{"formula": "ZnHg₂Te₃", "sg": "No. 9", "xc": "r2SCAN+rVV10", "density [g/cm³]": 7.28, "energy above competing phases [meV/atom]": 5, "cohesive energy [eV/atom]": 2.06}